Calculated properties

compound & symmetry & case & method & remark & result \\
\hline
rhombohedral PbSb$_2$S$_4$ & R$\bar{3}$m & - & rev-vdW-DF2 & - & hole eff. mass (directional harmonic avg.) 0.493 m_0; G$_H$ 24.89 GPa; Hill-averaged Young's modulus 61.63 GPa; elastic constant C$_{11}$ 93.15 GPa; elastic constant C$_{12}$ 27.17 GPa \\
rhombohedral MoCuF$_6$ & R$\bar{3}$ & - & WC & - & density of states within about 0.4 eV of the Fermi energy 0.522 states/eV per atom; spin polarization ratio near the Fermi energy 95.93 %; maximum local spin moment 1.024 Bohr magnetons \\
trigonal Na$_3$ClBr$_2$ & P$\bar{3}$m1 & - & HSE06+BSE & - & lowest direct exciton binding energy 0.836 eV; spectral position of the lowest-energy bright exciton 4.567 eV; BSE refractive index at 589 nm 1.851 \\
rhombohedral NbTi$_2$Hf$_2$N$_5$ & R$\bar{3}$m & - & DFT-HSE06 & - & atomic volume 10.5 Å^3/atom \\
orthorhombic FeNb$_2$Ta$_3$ & Cmmm & spin-polarized, FM & r2SCAN+rVV10 & - & density of states within about 0.4 eV of the Fermi energy 1.037 states/eV per atom; spin polarization ratio near the Fermi energy 7.51 %; maximum local spin moment 1.869 Bohr magnetons \\
ordered PbSe$_{0.5}$Te$_{0.5}$ & - & two-dimensional structure, lattice fixed to that of Sn$_2$SeTe & DFT-PBEsol & - & hole eff. mass (directional harmonic avg.) 0.109 m_0 \\
Ga3PBi2 & P4/mmm & on the lattice of In3PBi2 & DFT (LDA) & - & density of states within about 0.2 eV of the Fermi energy 0.510 states/eV per atom \\
trigonal Al$_2$Cr$_3$NbC$_2$ & P3m1 & - & rMS-RPBEl & doubtful: the average over energy may be far from the value at the Fermi level itself, and can even change the other way & density of states within about 0.2 eV of the Fermi energy 0.620 states/eV per atom \\
tetragonal Ga$_2$CuNiPt$_4$ & P4/mmm & - & DFT-r2SCAN & - & atomic volume 13.8 Å^3/atom \\
tetragonal Al$_5$AgNi$_4$ & P4/mmm & - & DFT-PBEsol & - & ΔE$_f$ -0.57 eV per atom \\
trigonal ordered Si$_{0.5}$Sn$_{0.5}$ & P3m1 & -1.5% equibiaxial strain in (0001) & DFT-r2SCAN & - & atomic volume 26.5 Å^3/atom \\
tetragonal NbTaSe & P4mm & lattice fixed to that of TaNbS & r2SCAN+D3(BJ) & - & nearest-neighbor distance averaged over all atoms 2.653 Å; average nearest-neighbor distance at the 5-coordinate Se site 2.631 Å \\
triclinic C$_{10}$H$_6$Br$_2$AgI$_4$N$_2$ & P$\bar{1}$ & at 2 GPa & MVS & doubtful: the average over energy may be far from the value at the Fermi level itself, and can even change the other way & density of states within about 0.4 eV of the Fermi energy 0.115 states/eV per atom \\
Zr2WSi2 & P4/mbm & - & LAK & doubtful: it includes the strain energy of another functional's geometry & ΔE$_f$ -0.73 eV per atom \\
orthorhombic Al$_5$N$_3$O$_3$ & Pmm2 & - & GW (G₀W₀@r2SCAN) & - & calculated min. direct gap 6.015 eV \\
monoclinic ordered ZnS$_{0.5}$Se$_{0.5}$ & Cm & Cm-ordered, unlike-pair fraction 61% & DFT-PBEsol & - & atomic volume 20.7 Å^3/atom \\
tetragonal TiZrSr$_2$O$_6$ & P4/mmm & lattice fixed to that of Ba$_2$ZrTiO$_6$ & TM & - & median of the energy distribution of optical transitions 6.548 eV \\
tetragonal V$_4$O$_5$ & I4/m & - & DFT-r2SCAN & - & density of states within about 0.2 eV of the Fermi energy 0.458 states/eV per atom; spin polarization ratio near the Fermi energy 92.97 %; maximum local spin moment 2.264 Bohr magnetons \\
monoclinic SnGe$_3$Se$_3$Te & Pm & shear strain of +3.38% between the [010] and [100] directions & rev-vdW-DF2 & - & hole eff. mass (directional harmonic avg.) 0.348 m_0; total energy per atom referenced to zero strain 3.253 meV atom⁻¹; shearing stress (τ) 1.188 GPa \\
tetragonal In$_5$Co$_4$Fe & P4/mmm & +1.6% [110] uniaxial strain & DFT-PBEsol & - & atomic volume 14.8 Å^3/atom \\
orthorhombic CdV$_4$O$_{10}$ & Amm2 & - & DFT-PBEsol & - & lowest zone-center optical phonon frequency (negative if imaginary) 67.47 cm⁻¹ \\
tetragonal ordered Cu$_3$Sn$_{0.5}$Ge$_{0.5}$ & P4/mmm & - & r2SCAN+rVV10 & - & ΔE$_f$ 0.04 eV per atom \\
trigonal W$_2$SnS$_8$ & P$\bar{3}$m1 & - & rev-vdW-DF2 & - & atomic volume 26.4 Å^3/atom \\
tetragonal Cd$_3$BeS$_4$ & I$\bar{4}$2m & +2% [110] uniaxial strain & AM05 & - & hole eff. mass (directional harmonic avg.) 0.397 m_0 \\
orthorhombic Cu$_4$Ag$_3$InCo$_2$ & Amm2 & - & DFT-PBEsol & - & ΔE$_f$ 0.15 eV per atom \\
Hg4SnS4Te & R3m & - & MACE-MPA-0 (machine-learned potential) & - & ΔE$_f$ -0.05 eV per atom \\
tetragonal scheelite VBiO$_4$ & I4$_1$/a & - & DFT-HSE06 & - & calculated energy gap 3.41 eV \\
hexagonal Co$_6$MoTi & P$\bar{6}$m2 & at 4 GPa & DFT-r2SCAN & - & lattice parameter along the a axis 5.013 Å; unit-cell parameter c 4.036 Å; crystallographic density D$_x$ 9.402 g/cm^3; nearest-neighbor distance averaged over all atoms 2.431 Å; minimum distance from Ti to its nearest neighbors 2.507 Å; first-shell Ti bond distance (max.) 2.523 Å \\
monoclinic Cu$_2$Cr$_2$SbS$_6$ & C2/m & up-up-down magnetic order & DFT (LDA) & - & calculated energy gap 0.00 eV \\
monoclinic LiAs$_3$O$_8$ & C2/m & - & DFT-r2SCAN & - & atomic volume 11.5 Å^3/atom \\
Ba3Sr5Mg & Imm2 & +1.5% biaxial strain in the (010) plane, other dimensions held & DFT-r2SCAN & - & density of states within about 0.2 eV of the Fermi energy 1.083 states/eV per atom; total energy per atom referenced to zero strain 1.745 meV atom⁻¹; average in-plane normal stress (+ tensile, − compressive) 0.369 GPa \\
hexagonal Cu$_6$GdLaCa & P6/mmm & - & DFT-r2SCAN & - & density of states within about 0.4 eV of the Fermi energy 0.578 states/eV per atom; spin polarization ratio near the Fermi energy 5.20 %; highest zone-center phonon frequency of the computed cell 221.0 cm⁻¹; maximum local spin moment 7.242 Bohr magnetons; total energy with respect to the P$\bar{6}$m2-ordered phase 0.384 meV atom⁻¹ \\